First-principles data

La₂Rh₅B₄ in Fmmm, orthorhombic was studied in DFT (r2SCAN) (remark: metallic, and in good metals electrons carry most of the heat), where its electronic thermal conductivity by Wiedemann Franz at 300 K equals 16 W/(m K), its bulk over shear modulus equals 2.05, its longitudinal sound speed equals 5.90 km/s, its transverse sound speed equals 3.20 km/s, its mean sound speed equals 3.57 km/s, its Debye temperature equals 439 K and its minimum lattice thermal conductivity equals 1.2 W/(m K).